compound, system, functional, remark, "FM slab spin moment difference, coated minus uncoated [μB per molecule]"
adsorbate-free Co(0001) surface, "ordered monolayer of the phosphonic acid C8H19O3P (R-PO(OH)2 → RPO3* + H2, R = octyl), grafting density 3.81 molecules/nm², 1 per simulation cell", r²SCAN+rVV10 on rev-vdW-DF2 geometries, not checked against measurements; uncertain by about 0.2 μB, 0.6